With r2SCAN, we obtain for a neutral cesium vacancy defect (next to 6 H) in Cs<sub>3</sub>H<sub>2</sub>Br in P-3m1 (24 atoms/cell) a mean outward shift of the defect site's first shell of neighbours of 0.240 Å and a largest shift of a host atom of 0.247 Å.
Calculations on the (110) facet of Rb<sub>2</sub>Pt<sub>3</sub>S<sub>4</sub> in Fmmm (d<sub>slab</sub> = 11.0 Å) with HSE06 yield a calculated band gap of 0.00 eV.
With r2SCAN, we obtain for the (001) facet of TaNbGe in Pnma (d<sub>slab</sub> = 8.4 Å) a work function of 4.33 eV.
With HSE06, we obtain for W substituting for Fe (site 4 of 5) in Fe7Pt3Ni2 in P2/m (1 in 14) a density of states within about 0.4 eV of the Fermi level of 0.336 states/eV per atom, a spin polarisation near the Fermi level of -22.34 % and a largest spin moment on one atom of 3.447 μB.
With r2SCAN, we obtain for CdHgZnS3 in P21 a volume of 23.4 Å³/atom.
With SOGGA, we obtain for the (110) facet of Ti<sub>2</sub>TaSb in P4/mmm (d<sub>slab</sub> = 4.9 Å) a density of states within about 0.2 eV of the Fermi level of 1.524 states/eV per atom.
With rVV10, we obtain for GaAl<sub>3</sub>N<sub>3</sub>Sb in P3m1 a density of states within about 0.2 eV of the Fermi level of 0.138 states/eV per atom.
Calculations on the (100) facet of CaY<sub>2</sub>As<sub>2</sub> in P4/mbm (d<sub>slab</sub> = 11.6 Å) with WC yield a work function of 3.54 eV.
Calculations on Ti substituting for Bi in Bi2Ge3O9 in P63/m (1 in 4) with HSE06+D3(BJ) yield a calculated gap between filled and empty levels of 2.863 eV, a net spin moment of the cell of 1 μB and a largest spin moment on one atom of 0.857 μB.
With MACE-MPA-0 (machine-learned potential), we obtain for NiAu<sub>4</sub>Sn<sub>10</sub> in R-3m a lowest optical phonon at the zone centre (negative if imaginary) of 20.86 cm⁻¹.
Calculations on Co2Ga2Ge in P-3m1 with r2SCAN yield a density of states within about 0.2 eV of the Fermi level of 0.636 states/eV per atom.
With PBEsol, we obtain for the (110) facet of Mg<sub>3</sub>ZnAl in C2/m (d<sub>slab</sub> = 12.5 Å) a work function of 3.77 eV.
Calculations on the (100) facet of CaLa<sub>2</sub>ThN<sub>4</sub> in I4/mmm (d<sub>slab</sub> = 7.7 Å) with HSE06 yield an electron affinity of 1.27 eV.
With PET-OMAD-S (machine-learned potential), we obtain for a lead dopant on a gallium site (4-fold site) in In<sub>4</sub>Ga<sub>2</sub>N<sub>5</sub>As in P1 (site fraction 1/4) a substitution energy of 1.73 eV.
Calculations on ordered Hf<sub>0.25</sub>Zr<sub>0.5</sub>Ti<sub>0.25</sub>SO in C2 with HSE06 (remark: doubtful: two programs disagree under PBEsol) yield a lattice constant c of 5.220 Å.
Calculations on a (110)-oriented film of MgTaPt<sub>2</sub> (roughly 12 Å in thickness, outermost Mg sites occupied by Cd) with PBEsol yield a density of states within about 0.2 eV of the Fermi level of 0.598 states/eV per atom.
Calculations on BaMgAsH in P4/nmm with PBEsol yield a hole mass (harmonic mean over directions) of 0.408 m_e, a shear modulus (Hill average) of 26.09 GPa, a Young's modulus (Hill average) of 63.94 GPa, an elastic constant C11 of 94.59 GPa and an elastic constant C12 of 15.00 GPa.
Calculations on Rb substituting for Ba (site 1 of 2) in 9R-BaRuO3 in R-3m (16.7% Rb) with r2SCAN yield a lattice constant a of 5.749 Å, a lattice constant c of 21.65 Å, a mean distance from the doped site to its 12 nearest neighbours of 2.939 Å and a change in volume per atom of 0.395 %.
With HSE06, we obtain for the (010) facet of Cs<sub>2</sub>PdS<sub>2</sub> in Immm (d<sub>slab</sub> = 11.0 Å) an electron affinity of 2.77 eV.
With BEEF-vdW, we obtain for the (010) facet of sigma-Ni<sub>2</sub>P<sub>2</sub>O<sub>7</sub> in P2<sub>1</sub>/c (d<sub>slab</sub> = 9.8 Å) (remark: not the ground state) a magnetic moment of 0.36 μB/atom.
Calculations on Cd3Zn2HgO6 in C2/m with PBEsol+D3 yield a calculated band gap of 0.00 eV.
Calculations on ordered Cd<sub>0.5</sub>Zn<sub>0.5</sub>Se<sub>0.75</sub>Te<sub>0.25</sub> in Pm with optB88-vdW yield a calculated widest gap near the Fermi level of 0.609 eV and a calculated gap between filled and empty levels of 0.609 eV.
With HSE12, we obtain for AgCuZnGeTe<sub>4</sub> in I-4 a density of states within about 0.4 eV of the Fermi level of 0.018 states/eV per atom.
With SCAN+rVV10, we obtain for the (10-10) facet of TiTaAl in P6<sub>3</sub>/mmc (d<sub>slab</sub> = 3.9 Å) a work function of 3.97 eV.